1. orthorhombic KMo2O4F5 (Pmn21): DD-r²SCANH with spin-orbit coupling excess of the least direct gap over the band gap by DD-r2SCANH 0.94 eV
2. orthorhombic indium monosulfide (InS) (Pnnm): DD-r²SCANH with spin-orbit coupling excess of the least direct gap over the band gap by DD-r2SCANH 0.29 eV